Computed values

r2SCAN+rVV10 gives bis(cyclopentadienyl)dimethylhafnium adsorbed on wurtzite CoO(0001) with 5.7 bridging OH per nm² (a model of cobalt's native oxide) (1.40 nm² cell) a shortest distance from the molecule's H to the surface's Co of 2.51 Å and a net Bader charge of the adsorbed molecule of 0.00 e.
r2SCAN+rVV10 gives tetrakis(dimethylamido)hafnium adsorbed on a full inhibitor layer of (dimethylamino)trimethylsilane (bound by SiMe3(NMe2) → SiC5H14N* + ½ H2; 2.0 per nm²), less one molecule per cell, on clean cobalt (0001) surface (1.47 nm² supercell) a shortest distance from the molecule's H to the surface's Co of 2.18 Å, a height of the precursor's Hf above the undisturbed layer's top heavy atom of 0.0 Å and a net Bader charge of the adsorbed molecule of -0.04 e.